ordered In₀.₅Ga₀.₅Se₀.₅Te₀.₅ (C2, #5)
functional: DFT (LDA)
conduction-band effective mass: 0.54 m_0

Ti₆CN₅ (P2/m, #10), molybdenum substituting for titanium (Mo_Ti) (site 2 of 4), 1 in 12
functional: PET-OMat-S (machine-learned potential)
substitutional energy: 3.0 eV